We ran DFT (r2SCAN) on a Ga atom (with a share of the trapped electrons; neighbours O at 1.82, 1.87 and 1.94 Å; nearest metal In at 2.57 Å; 2.69 Å from the defect) at an O vacancy holding one H (charge -1; as H on metal; the missing O was bonded to 1 In, 1 Ga and 2 Zn; nearest metals Zn at 1.9 Å, Zn at 2.1 Å, In at 2.7 Å, Ga at 2.7 Å and Zn at 3.1 Å) in amorphous InGaZnO4 (remark: a learned potential made the glass; metals trap two of the electrons, and in HSE06 such forms are almost never as stable as charge +1) and found that its increase in s-electron count within the atomic sphere relative to the same atom without the defect is 0.07.